Simulation summary

Pb7Se6Te (C2/m), (100) surface, 13.6 Å film
functional: PBEsol
EA: 3.73 eV

Ta3GeN (Cmcm), Bi substituting for Ge, 1 in 6
functional: HISS
density of states N(E) averaged over approximately E$_{F}$ ± 0.4 eV: 0.298 states/eV per atom

CoPtCu$_{4}$ (#164), (10$\bar{1}$0) face, thickness t = 9.0 Å
functional: HSE06
theoretical VBM–CBM gap: 0.00 eV

MgZn$_{4}$S$_{4}$Te (#160), (11$\bar{2}$0) face, thickness t = 7.9 Å
functional: PET-MAD-S 1.6 (machine-learned potential)
surface energy σ: 0.40 J/m^2

BaSn$_{2}$Ge (#121)
functional: r2SCAN
ρ: 6.279 g/cm3
avg. NN distance r$_{NN}$: 3.010 Å
unit-cell parameter a: 8.450 Å
unit cell dimension c: 13.26 Å
average distance from Ge to its 5 nearest neighbors: 2.972 Å
average distance from Sn to its 5 nearest neighbors: 3.019 Å

LaFI$_{2}$, bismuth substituting for lanthanum ($\mathrm{Bi_{La}}$) in a sheet, site fraction 1/9
functional: optB88-vdW
EA: 3.93 eV

Hf3S5Te (P31m), sheet, 4 layers
functional: rVV10
hole eff. mass (directional harmonic avg.): 0.271 m₀

ZrNi$_{2}$Ge$_{3}$ (#139)
functional: PET-OMat-S (machine-learned potential)
enthalpy of formation: -0.48 eV per atom